r2SCAN with HSE06 band edges predicts that LaSi on c-BN(110) (remark: this method failed its lab check) has an n-type Schottky barrier height of 2.09 eV and a p-type Schottky barrier height of 3.69 eV. r2SCAN with hybrid band edges gives amorphous Ti0.6Zn0.4O1.6 on GaN (remark: a learned potential made the glass; this method failed a lab check: barrier for electrons) a conduction band offset (barrier for electrons) of 0.916 eV. r2SCAN with HSE06 band edges gives ScSi deposited on Si (100), with La segregation (remark: this method failed its lab check) an n-type Schottky barrier height of 0.27 eV and a p-type Schottky barrier height of 0.85 eV. r2SCAN+rVV10 with HSE06 band edges gives HoMg (110)/YScO3 (100) (remark: this method failed a lab check: a barrier's change between two metals on one substrate; 4f levels left out) an n-type Schottky barrier height of 1.69 eV and a p-type Schottky barrier height of 4.61 eV. r2SCAN with hybrid band edges predicts that a Hf0.9La0.1O1.67N0.19/3C-SiC stack (remark: a learned potential made the glass; this method failed its lab check) has a conduction band offset (barrier for electrons) of 2.077 eV and a valence band offset (barrier for holes) of 0.805 eV. r2SCAN+rVV10 with HSE06 band edges gives V (110) on KCl (110) (rock salt structure) an n-type Schottky barrier height of 1.36 eV. r2SCAN+rVV10 with HSE06 band edges gives Pb(001) on YOF(0001) (rhombohedral oxyfluoride structure) an n-type Schottky barrier height of 2.66 eV. r2SCAN+rVV10 with HSE06 band edges gives P21/c MoO2(010) on Pnma SnSe(100) (remark: this method failed a lab check: a barrier's change between two metals on one substrate) an n-type Schottky barrier height of 1.01 eV and a p-type Schottky barrier height of -0.02 eV.